According to WC, the (10-10) surface of Au2Cu3InSn6 (P-3m1) (3.7 Å film) (remark: doubtful: it includes the strain energy of another functional's geometry) has a surface energy σ of 0.62 J/m^2.
According to WC, a (001)-oriented surface of Ba$_2$MgO$_3$ (C2/c, no. 15) (12.5 Å thick) (remark: doubtful: it includes the strain energy of another functional's geometry) has a surface energy σ of 0.88 J/m^2.
At the MACE-MPA-0 (machine-learned potential) level, the (110) surface of TaMn4Al3 (P4/mmm) (4.2 Å film) shows a surface energy σ of 1.74 J/m^2.
According to r²SCAN+rVV10, a (101)-oriented surface of TiZn (P4/mmm, no. 123) (13.5 Å thick) has a surface energy σ of 2.17 J/m^2.
According to PBEsol, a (110)-oriented surface of Mg$_2$Au$_3$Bi (P4/mmm, no. 123) (4.7 Å thick) has a surface energy σ of 0.74 J/m^2.
At the MACE-MPA-0 (machine-learned potential) level, the (100) surface of W2RuNi (I4/mmm) (7.6 Å film) shows a surface energy σ of 3.11 J/m^2.
According to r²SCAN+SOC, a (100)-oriented surface of Hf$_3$NbCN$_2$ (I4mm, no. 107) (4.5 Å thick) (remark: doubtful: it includes the strain energy of another functional's geometry) has a surface energy σ of 1.71 J/m^2.
According to SevenNet-l3i5 (machine-learned potential), the (0001) surface of MgNi6Ga8 (R-3) (9.6 Å film) has a surface energy σ of 1.03 J/m^2.
According to HISS, a (100)-oriented surface of Cs$_2$CaI$_4$ (I4/mmm, no. 139) (9.1 Å thick) (remark: doubtful: it includes the strain energy of another functional's geometry) has a surface energy σ of 0.12 J/m^2.
At the r2SCAN level, a (100)-oriented surface of Ag$_2$CuSn (Pmmn, no. 59) (9.2 Å thick) shows a surface energy σ of 0.73 J/m^2.
According to HSE06, a (10-10)-oriented surface of GdPdSb (P6$_3$mc, no. 186) (7.9 Å thick) (remark: doubtful: it includes the strain energy of another functional's geometry) has a surface energy σ of 1.23 J/m^2.
According to mBEEF, a (110)-oriented surface of V$_2$Mo (I4/mmm, no. 139) (12.8 Å thick) (remark: doubtful: it includes the strain energy of another functional's geometry) has a surface energy σ of 2.68 J/m^2.
According to r2SCAN, the (110) surface of Ti3MoCu2 (P4/mmm) (8.9 Å film) has a surface energy σ of 2.08 J/m^2.
According to MEAM (force field), a (101)-oriented surface of Mn$_3$Co$_7$ (P4/mmm, no. 123) (7.2 Å thick) (remark: not the ground state) has a surface energy σ of 1.90 J/m^2.
At the HSE06 level, a (11-20)-oriented surface of ordered Ba$_{0.75}$Ca$_{0.25}$ (P-6m2, no. 187) (6.3 Å thick) (remark: doubtful: it includes the strain energy of another functional's geometry) shows a surface energy σ of 0.31 J/m^2.
According to PBEsol, a (001)-oriented surface of AuIn (Cmcm, no. 63) (8.5 Å thick) has a surface energy σ of 0.92 J/m^2.
According to PBEsol, a (11-20)-oriented surface of VHfNbC$_3$ (P3m1, no. 156) (6.2 Å thick) has a surface energy σ of 3.42 J/m^2.
At the SevenNet-0 (machine-learned potential) level, a (10-10)-oriented surface of ScPd$_6$Sn$_2$ (P-62m, no. 189) (12.9 Å thick) shows a surface energy σ of 1.00 J/m^2.
At the HISS level, a (11-20)-oriented surface of PdCu (R-3m, no. 166) (9.4 Å thick) (remark: doubtful: it includes the strain energy of another functional's geometry) shows a surface energy σ of 1.49 J/m^2.
According to PBEsol, a (100)-oriented surface of ordered Mg$_{0.2}$Hg$_{0.8}$S$_{0.2}$Te$_{0.8}$ (I-4m2, no. 119) (6.8 Å thick) has a surface energy σ of 0.23 J/m^2.
At the HISS level, a (100)-oriented surface of Y$_2$RhSn (P2$_1$/m, no. 11) (5.8 Å thick) (remark: doubtful: it includes the strain energy of another functional's geometry) shows a surface energy σ of 1.11 J/m^2.
At the r2SCAN level, the (101) surface of V5Se4 (I4/m) (9.2 Å film) (remark: doubtful: the cells may differ in a second way, such as a distortion that only some of them made, so their differences needn't come from the stated change) shows a surface energy σ of 1.33 J/m^2.
According to PET-OMat-S+D3(BJ) (machine-learned potential), a (11-20)-oriented surface of AlBNP (P3m1, no. 156) (9.5 Å thick) has a surface energy σ of 1.66 J/m^2.
According to SevenNet-l3i5 (machine-learned potential), a (001)-oriented surface of LiInSi$_2$O$_6$ clinopyroxene (10.1 Å thick) has a surface energy σ of 1.16 J/m^2.